AM05 predicts that an Ir atom occupying an Ag lattice site in orthorhombic AgCu2PS4 in Pmn2_1, orthorhombic (1-in-4 replacement) has a net magnetic moment of the simulation cell (spin only) of 1.988 Bohr magnetons and a maximum spin magnetic moment on a single atom of 0.853 Bohr magnetons.